DFT results

At the PBEsol0 level, BeCd3TeS3 (Amm2) shows a calculated E_gap of 2.5 eV. At the PET-OMat-S (machine-learned potential) level, RbSbV2O6 (I-42m) (remark: without LO-TO splitting) shows a highest-frequency Γ mode without LO–TO splitting of 753 cm⁻¹. According to PET-OMAD-S (machine-learned potential), Cu3In2Ag (Amm2) has a V/N of 16 Å^3/atom. At the PBEsol level, Cu4ZnAl (P-1) (remark: doubtful: it relaxed to a cell whose proportions differ from the given one's by over 8%) shows a calculated E_gap of 0.0 eV. According to vdW-DF, Li2SnBr6 (P-31m) has a V/N of 30 Å^3/atom. According to HISS, Ir7Ni2 (P-31m) has a V/N of 13 Å^3/atom. At the r2SCAN level, Ti3NbFe2 (P4/mmm) shows a unit cell dimension a of 2.955 Å, a lattice parameter c of 9.843 Å, a theoretical density of 6.729 g/cc and a ⟨dNN⟩ of 2.599 Å. According to SevenNet-0 (machine-learned potential), Ag2CuF4 (Cmce) (remark: doubtful: it relaxed to a cell whose proportions differ from the given one's by over 8%) has a V/N of 16 Å^3/atom. At the rVV10 level, C18H4Br4N4S4 (P-1) shows a calculated direct band gap of 1.289 eV. According to HSE06, MgZnPb2P4O16 (C2/m) (remark: doubtful: it includes the strain energy of another functional's geometry) has a formation energy of -2.0 eV/atom. According to r²SCAN+D3(BJ), α-MoGe2 has a formation energy of -0.2 eV/atom. At the PET-OMat-S (machine-learned potential) level, Cd2Mg4Se3Te3 (P3m1) shows a lowest optical phonon frequency at Γ (imaginary shown as negative) of 20.83 cm⁻¹. According to r2SCAN, Cd2MgS2Se (Imm2) has a formation energy of -1.0 eV/atom. At the SCAN+rVV10 level, Ba2CdH6 (I4/mmm) shows a conduction-band effective mass of 0.47 m₀. At the r2SCAN level, MoAu5 (P-62m) (ε_biax = +1% in the (0001) plane) shows a V/N of 17 Å^3/atom. According to LDA, Sn2OF2 (P42/nmc) has a reciprocal of the direction-averaged inverse hole effective mass of 1.324 m₀. At the TM level, TaAu6Sb (P4/mmm) (lattice parameters set to TaPd6Sb values) shows a near-Fermi-level density of states (DOS, window half-width ≈ 0.2 eV) of 0.624 states/eV per atom. At the PET-MAD-S 1.6+D3(BJ) (machine-learned potential) level, AlIn3Br12 (C2) (+2.4% equibiaxial strain in (100), other strain components zero) shows a strain energy of 5.971 meV/atom and an average in-plane stress (tensile positive) of 1.260 GPa. At the r2SCAN level, Ir4SiGe (Pmn21) shows a V/N of 14 Å^3/atom. At the LDA level, Hf3TiS8 (R-3m) shows a formation energy of -1.6 eV/atom. According to PET-MAD-S 1.6 (machine-learned potential), Zn6S2Se3Te (Pm) (remark: without LO-TO splitting) has a highest-frequency Γ mode without LO–TO splitting of 301 cm⁻¹. At the PET-OMat-S (machine-learned potential) level, Zr3Ni2Si3Ge (Cm) shows a formation energy of -0.8 eV/atom. At the r²SCAN+rVV10 level, Cr2Ga2Se5 (P-3m1) (remark: doubtful) shows a spin polarisation in the vicinity of the Fermi level of 84.97 %. At the r2SCAN level, CuRhAl12 (R-3) shows a theoretical density of 3.847 g/cc, a ⟨dNN⟩ of 2.718 Å, a unit cell dimension a of 7.324 Å, a lattice parameter c of 13.66 Å and an average Rh-site bond length (12 nearest neighbors) of 2.741 Å.